When Au<sub>5</sub>Ga<sub>2</sub>SnPb (Cm) is calculated with r2SCAN+SOC (remark: doubtful: it includes the strain energy of another functional's geometry), the ΔE<sub>mix</sub> vs. P-1 Au<sub>5</sub>Ga<sub>2</sub>Sn<sub>2</sub> and P-1 Au<sub>5</sub>Ga<sub>2</sub>Pb<sub>2</sub> is 2.526 meV atom⁻¹.